Simulation summary

Compound  Case  Functional  Remark  ⁷¹Ga quadrupole coupling constant (C_Q) [MHz]
a-InGaZnO4  Ga atom (bonded to 4 O; to 5 O without the defect; 2.29 Å from the defect) at an O vacancy (charge 0; the missing O was bonded to 1 In and 3 Ga; nearest metals Ga at 1.8 Å, Ga at 2.3 Å, Ga at 2.3 Å, In at 2.4 Å and Ga at 3.6 Å)  LAK on r2SCAN geometries  such values missed their lab check; a learned potential made the glass; it may ionize in a larger cell  29.8